| Crystal | Symmetry | System | Method | Remark | a_iso for molybdenum-95 [MHz] | Anisotropic ⁹⁵Mo hyperfine constant b (A∥ = a + 2b) [MHz] |
|---|---|---|---|---|---|---|
| tetragonal SrTiO3 | I4/mcm | substitutional molybdenum impurity at the titanium site, charge 0, spin 1, about C4h symmetry, nucleus: Mo with 6 O at 1.96 to 2.02 Å, part of the defect and with the most spin | HSE06 | transition-metal guests' couplings missed their lab check; some of the distortion may be the host's own; the orbital term is left out, and may be large | 78.5 | -14.4 |